Computed values

We ran r²SCAN on an O vacancy holding one H (charge 0; as H on metal; the missing O was bonded to 1 In and 2 Ga; nearest metals Ga at 1.7 Å, In at 2.2 Å, Ga at 2.8 Å, Ga at 2.8 Å and Ga at 3.3 Å) in amorphous InGaZnO_x (In/Ga/Zn molar ratio 1/3/2) (remark: not checked against measurements; a learned potential made the glass; this form is never the stable one in HSE06) and found that its standard deviation of the whole ESR pattern from In, Ga and H hyperfine splittings is 139.5 mT, its standard deviation of the whole ESR pattern from In, Ga and H hyperfine splittings (without the nucleus that adds most) is 9.4 mT and its participation ratio of the spin (as a share of a cell of about 170 atoms) is 0.025.